TaW2Mo2 [I4/mmm]
functional: DFT-PBEsol
remark: without LO-TO splitting
top optical phonon: 252 cm⁻¹

Ta5Sn [Cmmm]
functional: DFT-PBEsol
lowest optical phonon at the zone centre (negative if imaginary): 65.51 cm⁻¹
electron-phonon coupling constant λ: 0.467
electrons' mean free path at 300 K: 4.447 nm